AlAuNi$_{3}$ (space group P2$_{1}$3, no. 198); DFT-PBE; net magnetic moment 0.00 μB/atom
Sn$_{2}$Co$_{3}$Ag$_{3}$ (space group R3m, no. 160), FM state; DFT (LDA); net magnetic moment 0.29 μB/atom
KLaCr2O6 (space group P4/mmm), at 8 GPa; DFT-PBE; net magnetic moment 0.40 μB/atom
Co$_{3}$Cr$_{4}$LiO$_{12}$ (space group Im$\bar{3}$, no. 204); PBE+U; net magnetic moment 0.20 μB/atom
Mn$_{2}$Rh$_{2}$SbIn$_{3}$ (space group Pm, no. 6), lattice fixed to that of Mn$_{2}$Rh$_{2}$SbBi$_{3}$; DFT-PBE; net magnetic moment 0.00 μB/atom
Fe$_{8}$CrW$_{3}$ (space group P3m1, no. 156); DFT-r2SCAN; net magnetic moment 1.74 μB/atom
NiCo$_{2}$Fe$_{3}$ (space group Cmmm, no. 65), (001) in-plane biaxial strain of +3%; DFT-PBE; net magnetic moment 2.07 μB/atom
Ni$_{4}$PtCoMn$_{2}$ (space group Pmm2, no. 25); DFT (LDA); net magnetic moment 1.05 μB/atom
Au$_{5}$CoHf$_{3}$ (space group R$\bar{3}$, no. 148); DFT-PBE; net magnetic moment 0.16 μB/atom
Ti$_{3}$W$_{4}$ (space group I4mm, no. 107); DFT-PBEsol; net magnetic moment 0.02 μB/atom
yavapaiite-type MoBaP$_{2}$O$_{8}$, under uniaxial strain of +2% in the [001] direction; DFT-HSE06; net magnetic moment 0.17 μB/atom
Cr$_{3}$LiO$_{8}$ (space group Pnnm, no. 58), under uniaxial strain of +1% in the [001] direction; DFT-PBEsol (remark: not the ground state); net magnetic moment 0.25 μB/atom
Fe$_{2}$Rb$_{3}$O$_{4}$ (space group Fdd2, no. 43); DFT-r2SCAN; net magnetic moment 1.00 μB/atom
hetaerolite (zinc manganese oxide), +2.4% strain along the [001] axis, no transverse cell relaxation; DFT-PBEsol (remark: not the ground state); net magnetic moment 1.14 μB/atom
VTa$_{6}$SiC$_{4}$ (space group P$\bar{6}$m2, no. 187); DFT (LDA); net magnetic moment 0.10 μB/atom
NbTiCrN$_{3}$ (space group P$\bar{3}$m1, no. 164), P$\bar{3}$m1 configuration, 0% heteroatomic pairs; WC; net magnetic moment 0.34 μB/atom